{"compound": "ZrTaVSi6", "space_group": "P2", "system": "-0.75% uniaxial strain along [010]", "method": "PET-MAD-S 1.6 (machine-learned potential)", "strain energy Es [meV/atom]": 0.896, "uniaxial stress σ (positive in tension) [GPa]": -2.656}
{"compound": "ordered MgSi₀.₅Ge₀.₅O₃", "space_group": "R3", "method": "PBE", "ΔEf [eV atom⁻¹]": -2.35}
{"compound": "ordered Sn₀.₁₂₅Si₀.₈₇₅", "space_group": "Amm2", "system": "(001) plane strained biaxially by +1%", "method": "r2SCAN", "remark": "without LO-TO splitting", "maximum zone-center phonon frequency (no LO-TO splitting) [1/cm]": 488}
{"compound": "Si₂CGe", "space_group": "P4̄m2", "method": "PBE", "mean atomic volume [Å^3/atom]": 15.3}
{"compound": "La₂NP", "space_group": "R3̄m", "system": "(0001) plane strained biaxially by -0.5%", "method": "PBE", "strain energy Es [meV/atom]": 0.595, "half-trace of the in-plane stress tensor (compression negative) [GPa]": -0.814}
{"compound": "ordered Zr₀.₂₅Ti₀.₇₅Si₂", "space_group": "Amm2", "system": "uniaxially strained by -0.8% along [010]", "method": "LAK", "calculated VBM–CBM gap [eV]": 0.00}
{"compound": "PbHgS₂", "space_group": "R3m", "method": "PBE", "ΔEf [eV atom⁻¹]": -0.26}
{"compound": "InHF₂", "space_group": "P4/mmm", "method": "PBEsol", "hole effective mass (harmonic mean over directions) [m_0]": 0.586}
{"compound": "ordered Sn₀.₂₅Ge₀.₇₅O₂", "space_group": "C2/m", "method": "optB86b-vdW+U", "hole effective mass (harmonic mean over directions) [m_0]": 1.401}
{"compound": "Bi2O2Se", "space_group": "I4/mmm", "system": "-1.6% biaxial strain in the (001) plane", "method": "PBEsol", "strain energy Es [meV/atom]": 6.614, "half-trace of the in-plane stress tensor (compression negative) [GPa]": -3.534}
{"compound": "CaHgBiF", "space_group": "P4/nmm", "system": "keeping the CaCdBiF lattice", "method": "LDA", "DOS within ~0.2 eV of EF [states/eV per atom]": 0.201}
{"compound": "ordered Ba₀.₅Sr₀.₅H₂", "space_group": "P4/mmm", "method": "PET-MAD-S 1.6 (machine-learned potential)", "remark": "without LO-TO splitting", "maximum zone-center phonon frequency (no LO-TO splitting) [1/cm]": 1019}